DFT results

## rubidium hydroselenide (RbHSe) (P2_1/m, #11)
PBE0 results
lowest ω_opt(Γ) (< 0 if imaginary): 30.36 cm^-1